Simulation summary

r²SCAN+rVV10 run on antipolar orthorhombic (Pbca) HfO2 with S on 6.25% of the anion sites, fully relaxed Hf32O60S4 supercell finished: effective coordination number of hafnium = 6.6, average bond length of Hf = 2.147 angstrom, effective coordination number of oxygen = 3.4, average bond length of O = 2.139 angstrom, effective coordination number of sulfur = 3.9, average bond length of S = 2.528 angstrom
r²SCAN+rVV10 run on antipolar orthorhombic (Pbca) Hf0.5Zr0.5O2 with Se on 1.56% of the anion sites, stress-free, one quasi-random Hf16Zr16O63Se cell finished: effective coordination number of hafnium = 6.7, average bond length of Hf = 2.138 angstrom, effective coordination number of zirconium = 6.8, average bond length of Zr = 2.155 angstrom, effective coordination number of oxygen = 3.4, average bond length of O = 2.144 angstrom
r²SCAN+rVV10 run on HfO2 (monoclinic, P21/c) with an Se anion-site fraction of 1.56%, fully relaxed Hf32O63Se supercell finished: effective coordination number of hafnium = 6.7, average bond length of Hf = 2.132 angstrom, effective coordination number of oxygen = 3.4, average bond length of O = 2.131 angstrom, effective coordination number of selenium = 3.6, average bond length of Se = 2.550 angstrom
r²SCAN+rVV10 run on vacancy-compensated, anion-doped Pca2₁ HfO2 with N on 3.12% of anion sites and 1.56% of O sites empty, epitaxially constrained to the polar phase's -2% biaxially strained (001) plane, in its own most stable orientation, Hf32O61N2 cell finished: effective coordination number of hafnium = 6.7, average bond length of Hf = 2.128 angstrom, effective coordination number of oxygen = 3.4, average bond length of O = 2.127 angstrom, effective coordination number of nitrogen = 3.8, average bond length of N = 2.119 angstrom
r²SCAN+rVV10 run on (110)-oriented CaTiO3/CaHfO3 perovskite superlattice, 1 + 1 cation planes per period, cell relaxed to zero stress, P21/c (remark: not checked against measurements) finished: Hf effective coordination number = 6, maximum hafnium offset with respect to its site in the ideal structure = 0.03 angstrom, average Ti bond length = 1.938 angstrom, minimum Ti bond distance d_min = 1.822 angstrom, Ti effective coordination number = 5.2, maximum titanium offset with respect to its site in the ideal structure = 0.13 angstrom